DFT results

rVV10 gives Al2Se5 (space group C2/m) (-2% uniaxial strain along [010]) a lowest optical-branch frequency at the BZ center (negative for an imaginary mode) of 32.78 cm^-1.
HISS gives Cu2ThK2S4 (space group C2/m) (at 3 GPa) a lowest optical-branch frequency at the BZ center (negative for an imaginary mode) of 79.24 cm^-1.
MACE-MPA-0 (machine-learned potential) predicts that La2InGe3Al4 (space group Amm2) has a lowest optical-branch frequency at the BZ center (negative for an imaginary mode) of 54.91 cm^-1.
PET-MAD-S 1.6 (machine-learned potential) gives CdK2F6 (space group Fm-3m) a lowest optical-branch frequency at the BZ center (negative for an imaginary mode) of 42.38 cm^-1.